Simulation summary

At the r2SCAN+rVV10 shifted to the HSE06 gap level, AlGeSe3 (P-31m) shows an ordinary-ray index of refraction at a wavelength of 589 nm of 3.31 and an index of refraction along c at a wavelength of 589 nm of 2.69. At the r2SCAN shifted to the HSE06 gap level, lithium cadmium hafnium fluoride (Li2CdHfF8) (I-4) shows an ordinary-ray index of refraction at a wavelength of 589 nm of 1.52 and an index of refraction along c at a wavelength of 589 nm of 1.54.